Computed values

crystal; space group; case; method; remark; result; expt.
AlN; F-43m, #216; [111] axis strained uniaxially by -1.5%; r2SCAN; -; "a 4.352 angstrom; density 3.304 g/cm³; mean nearest-neighbour (NN) spacing 1.875 angstrom; minimum distance from Al to its nearest neighbors 1.875 angstrom; d_max from Al to its first coordination shell 1.888 angstrom; mean transverse normal strain 0.227 %"; "unstrained AlN (2H, P63mc): density = 3.26 g/cm³; unstrained AlN (zincblende, F-43m): a = 4.38 Å (metastable polytype)"
RhAl; P4/mmm, #123; -; r2SCAN; -; "density 8.170 g/cm³; mean nearest-neighbour (NN) spacing 2.579 angstrom; a 2.977 angstrom; c lattice constant 2.980 angstrom; average nearest-neighbor distance at the 12-coordinate Rh site 2.711 angstrom"; RhAl (Pm-3m): density = 8.1 g/cm³ (X-ray)
Mg3Hf3Ir3InGa2; Imm2, #44; -; vdW-DF3-opt1; doubtful: it includes the strain energy of another functional's geometry; enthalpy of formation -0.51 eV per atom; -
cubic perovskite BaMoO3; -; [001] axis strained uniaxially by -1%; PBEsol+DMFT; -; "maximum PM-phase persistent d-shell moment 0.576 Bohr magnetons; max. instantaneous d moment 1.800 Bohr magnetons; m*/m_band 1.587"; -
Gd3CuAg2O6; C2/m, #12; -; r2SCAN; -; enthalpy of formation -2.41 eV per atom; -
MgCdZn4S6; P3m1; -; PET-OMAD-S (machine-learned potential); -; K_0 69 GPa; -
YInS2; R-3m, #166; -; r2SCAN; -; effective mass of electrons 1.09 mₑ; -
Pb2HfTiO6; Imm2, #44; at 4 GPa; PBEsol; -; "a 5.340 angstrom; unit cell dimension b 5.336 angstrom; c lattice constant 9.526 angstrom; density 9.014 g/cm³; mean nearest-neighbour (NN) spacing 2.035 angstrom; minimum distance from O to its nearest neighbors 1.852 angstrom"; -
TiRuAl2; F-43m; -; PET-MAD-S 1.6 (machine-learned potential); -; K_0 164 GPa; -
BeCdSn2Sb4; I-4, #82; -; r2SCAN; -; enthalpy of formation -0.04 eV per atom; -
Cs2Li2SnO4; C2/m, #12; -; PBEsol; -; "orientationally averaged effective hole mass (harmonic average) 1.727 mₑ; arithmetic mean of the Voigt and Reuss shear moduli 35.07 GPa; modulus of elasticity (Hill average) 89.38 GPa; Poisson's ratio (Voigt–Reuss–Hill average) 0.274; longitudinal sound velocity v_l (polycrystalline) 4.419 km s⁻¹"; -
Y3Pt2NiGa3; P-62m, #189; -; PET-OMat-S (machine-learned potential); -; enthalpy of formation -0.96 eV per atom; -
BaCaPtGa; R3m, #160; -; PBEsol; without LO-TO splitting; maximum zone-center phonon frequency (no LO-TO splitting) 198 cm^-1; -
Rh3Pt; I4/mmm, #139; -; WC; -; mean atomic volume 14.0 A^3/atom; -
Ag2Al; C2/c, #15; keeping the Ag2In lattice; HSE06; -; theoretical band gap 0.00 eV; -
Ge4Se3S; Cm, #8; -; optB88-vdW; -; orientationally averaged effective hole mass (harmonic average) 0.836 mₑ; -
SrRh2As2; I4/mmm; -; r2SCAN; -; softest optical mode frequency at q = 0 (negative if unstable) 94.79 cm^-1; -
BaNb2O6; C2/m; -; PBEsol; -; effective mass of electrons 1.03 mₑ; -
BeMgCd2Te4; P-42m, #111; -; PBEsol; -; mean atomic volume 30.5 A^3/atom; -
B5PAsSb3; R3m, #160; -; B3LYP; -; theoretical direct band gap 2.316 eV; -
LaZnGa; Imm2, #44; -; r²SCAN+D3(BJ)+SOC; -; enthalpy of formation -0.61 eV per atom; -
WTiSi2C4; P3m1, #156; -; BLYP; -; enthalpy of formation -0.08 eV per atom; -
Sr2MnTeO6; Fm-3m, #225; -; HSE06; not the ground state; total magnetic moment per atom 0.50 μB per atom; -
Y2Pd4SnSi3; Amm2, #38; -; PET-OMat-S (machine-learned potential); -; K_0 114 GPa; -
Co2HfSi2; I4/mmm; -0.75% biaxial strain in the (100) plane; PBEsol; -; "density of states within about 0.2 eV of the Fermi energy 0.513 states/eV per atom; strain energy 1.735 meV/atom; average in-plane stress (σ_xx + σ_yy)/2 (tensile > 0) -2.808 GPa"; -
HfTiPd6Zn4; I4/mmm, #139; -; LDA; doubtful: it includes the strain energy of another functional's geometry; enthalpy of formation -0.59 eV per atom; -
AgHg2GaTe4; I-42m; -; PET-OMat-S (machine-learned potential); -; mean atomic volume 34.3 A^3/atom; -
SnMoS4; Cm, #8; (100) plane strained biaxially by +1.5%; rVV10; -; "density of states within about 0.2 eV of the Fermi energy 0.349 states/eV per atom; strain energy 3.161 meV/atom; average in-plane stress (σ_xx + σ_yy)/2 (tensile > 0) 1.588 GPa"; -
Eu2AgMg; Amm2, #38; -; PBEsol; -; enthalpy of formation -0.15 eV per atom; -
Co4ZrTaSi4; Cmmm; +0.8% biaxial strain in the (001) plane; PBEsol; -; "density of states within about 0.2 eV of the Fermi energy 0.467 states/eV per atom; strain energy 2.299 meV/atom; average in-plane stress (σ_xx + σ_yy)/2 (tensile > 0) 3.592 GPa"; -
LiBaN; Pnma, #62; -; PBEsol; without LO-TO splitting; maximum zone-center phonon frequency (no LO-TO splitting) 589 cm^-1; -
AgGa2Zn5; I4/mmm, #139; -; r2SCAN; doubtful; density of states within about 0.2 eV of the Fermi energy 0.278 states/eV per atom; -